Calculated properties

RPBE predicts that Re grain-boundary diffusion in the Σ = 11 (113)[1-10] symmetric tilt GB of FCC Ir (remark: the same calculation in r2SCAN missed its lab check) has an activation energy including any defect formation (along [1-10]) of 2.89 eV and an activation energy including any defect formation (along [33-2]) of 4.35 eV.